Simulation summary

1. LiLa<sub>2</sub>AuO<sub>2</sub>S<sub>2</sub> [P-4m2]: MACE-MPA-0+D3(BJ) (machine-learned potential) bulk modulus 84 GPa
2. ordered Sn<sub>0.5</sub>Ge<sub>0.5</sub>O<sub>2</sub> [Cm]: PBEsol+U mean electron effective mass 0.19 electron masses